First-principles data

r2SCAN meta-GGA gives Na2MgAl10O16F2 in P3m1 a ρ_calc of 2.98 g/cc and a cohesive energy of 6.03 eV per atom.
r2SCAN meta-GGA predicts that BiGd3O6 in C2/m, monoclinic has a ρ_calc of 8.70 g/cc, an energy above the lowest-energy combination of other phases of 60 meV atom⁻¹ and a cohesive energy of 6.21 eV per atom.
r²SCAN+rVV10 predicts that GaAlN2 in Pmc21 has a ρ_calc of 4.78 g/cc, an energy above the lowest-energy combination of other phases of 3 meV atom⁻¹ and a cohesive energy of 5.28 eV per atom.
r2SCAN meta-GGA gives CoPd9 in P4/mmm a ρ_calc of 11.56 g/cc, an energy above the lowest-energy combination of other phases of 13 meV atom⁻¹, a cohesive energy of 4.17 eV per atom and a N(E_F) of 1.26 per eV per atom.
r2SCAN meta-GGA gives FeGa in Pnma a ρ_calc of 8.00 g/cc, an energy above the lowest-energy combination of other phases of 86 meV atom⁻¹, a cohesive energy of 3.79 eV per atom and a N(E_F) of 0.50 per eV per atom.
HSEsol predicts that Sn14Te13S in R-3 has a ρ_calc of 6.53 g/cc.
r²SCAN+rVV10 gives Hg8Mg2S9Se in P-4, tetragonal a ρ_calc of 6.65 g/cc, an energy above the lowest-energy combination of other phases of 52 meV atom⁻¹ and a cohesive energy of 2.48 eV per atom.
r2SCAN meta-GGA predicts that KNO2Zr2 in P6_3/mmc, hexagonal has a ρ_calc of 5.49 g/cc, an energy above the lowest-energy combination of other phases of 60 meV atom⁻¹, a cohesive energy of 6.25 eV per atom and a N(E_F) of 0.24 per eV per atom.
r2SCAN meta-GGA predicts that Hf2O6Pb in Pbcn, orthorhombic has a ρ_calc of 9.58 g/cc, an energy above the lowest-energy combination of other phases of 36 meV atom⁻¹ and a cohesive energy of 6.44 eV per atom.
r2SCAN meta-GGA gives Y2Se3 in Immm a ρ_calc of 4.69 g/cc, an energy above the lowest-energy combination of other phases of 12 meV atom⁻¹ and a cohesive energy of 5.36 eV per atom. Measurements on Y2Se3 (Fddd) find a density of 5.13 g/cm³.
r2SCAN meta-GGA predicts that InMg14Mn in P-6m2, hexagonal has a ρ_calc of 2.42 g/cc, an energy above the lowest-energy combination of other phases of 24 meV atom⁻¹, a cohesive energy of 1.85 eV per atom and a N(E_F) of 0.36 per eV per atom.
r²SCAN+rVV10 predicts that MgIn5 in I4/mcm has a ρ_calc of 6.47 g/cc, an energy above the lowest-energy combination of other phases of 36 meV atom⁻¹, a cohesive energy of 2.53 eV per atom and a N(E_F) of 0.44 per eV per atom.
r2SCAN meta-GGA predicts that Co2HfSi in Pnma, orthorhombic has a ρ_calc of 10.17 g/cc, an energy above the lowest-energy combination of other phases of 109 meV atom⁻¹, a cohesive energy of 5.65 eV per atom and a N(E_F) of 0.62 per eV per atom.
r2SCAN meta-GGA gives Cu4InLi in F-43m, cubic a ρ_calc of 7.50 g/cc, an energy above the lowest-energy combination of other phases of 24 meV atom⁻¹, a cohesive energy of 3.36 eV per atom and a N(E_F) of 0.39 per eV per atom.
r2SCAN meta-GGA predicts that W3Si5B in Cmcm has a ρ_calc of 10.30 g/cc, an energy above the lowest-energy combination of other phases of 85 meV atom⁻¹, a cohesive energy of 6.17 eV per atom and a N(E_F) of 0.19 per eV per atom.
r2SCAN meta-GGA predicts that KORb in Pnma, orthorhombic has a ρ_calc of 3.66 g/cc, an energy above the lowest-energy combination of other phases of 7 meV atom⁻¹ and a cohesive energy of 2.58 eV per atom.